DFT results

Q: What does r2SCAN give for ThCr2Si2-type LaNi2As2?
A: The bulk modulus is 93 GPa.